{"compound": "Bi2Sb2TeS5", "space_group": "P-1", "method": "r2SCAN+D4", "net magnetization [μB per atom]": 0.00}
{"compound": "Bi4Mn2Fe2O11", "space_group": "P1", "method": "r2SCAN", "net magnetization [μB per atom]": 0.00}
{"compound": "Na₃Fe₂O₂S₂", "space_group": "No. 15", "method": "r2SCAN", "net magnetization [μB per atom]": 0.00}
{"compound": "TlBiP2S6", "space_group": "P21", "method": "PBE", "net magnetization [μB per atom]": 0.00}
{"compound": "RbKMnCl5", "space_group": "P4/nmm", "method": "r2SCAN+U", "net magnetization [μB per atom]": 0.00}
{"compound": "ZrTi₂Si₆", "space_group": "No. 63", "method": "r2SCAN", "net magnetization [μB per atom]": 0.00}
{"compound": "ordered Hf₀.₅Ti₀.₅Fe₂", "space_group": "No. 216", "method": "r2SCAN", "net magnetization [μB per atom]": 1.19}
{"compound": "TaMoB₂", "space_group": "No. 38", "method": "r2SCAN", "net magnetization [μB per atom]": 0.00}
{"compound": "FeScIrO₆", "space_group": "No. 143", "method": "r2SCAN+U", "remark": "the magnetic order is undecided", "net magnetization [μB per atom]": 0.00}
{"compound": "PdSnF8", "space_group": "C2/c", "method": "r2SCAN", "net magnetization [μB per atom]": 0.00}
{"compound": "Li₁₈Ge₄O₁₇", "space_group": "No. 82", "method": "r2SCAN", "net magnetization [μB per atom]": 0.00}
{"compound": "Sr₂Ta₂O₇", "space_group": "No. 63", "method": "r2SCAN", "net magnetization [μB per atom]": 0.00}
{"compound": "RbHoSe₂", "space_group": "No. 166", "method": "PBE", "remark": "4f moments left out", "net magnetization [μB per atom]": 0.00}
{"compound": "ThIn", "space_group": "No. 189", "method": "r2SCAN", "net magnetization [μB per atom]": 0.00}
{"compound": "RbGdTeS", "space_group": "No. 59", "method": "HSE06", "net magnetization [μB per atom]": 0.00}
{"compound": "Ta₃IrB₆", "space_group": "No. 38", "method": "PBE", "net magnetization [μB per atom]": 0.00}
{"compound": "LiAlB14", "space_group": "Imma", "method": "r2SCAN", "net magnetization [μB per atom]": 0.00}
{"compound": "KFePdF₆", "space_group": "No. 47", "method": "r2SCAN+U", "net magnetization [μB per atom]": 0.00}
{"compound": "CuTaMo₂S₆", "space_group": "No. 193", "method": "r2SCAN+rVV10", "net magnetization [μB per atom]": 0.00}
{"compound": "K₃SbO₄", "space_group": "No. 121", "method": "PBE", "net magnetization [μB per atom]": 0.00}
{"compound": "NaMnSbO₃", "space_group": "No. 2", "method": "r2SCAN+U", "net magnetization [μB per atom]": 0.00}
{"compound": "LiTa2Os5B2", "space_group": "P4/mbm", "method": "PBE", "net magnetization [μB per atom]": 0.00}
{"compound": "BiS", "space_group": "C2/m", "method": "r2SCAN+rVV10", "net magnetization [μB per atom]": 0.00}
{"compound": "MnMoTeO6", "space_group": "P21212", "method": "r2SCAN+rVV10", "net magnetization [μB per atom]": 0.00}